Computed values

YRu3P4 [P21/c], no spin
functional: r2SCAN+rVV10
atomic volume: 15.2 Å3/atom

Sr2HfRuO6 [I4/m]
functional: the RPA on formation and cohesion (on r2SCAN's orbitals)
RPA cohesive energy: 5.86 eV per atom
formation energy in the random phase approximation: -2.79 eV per atom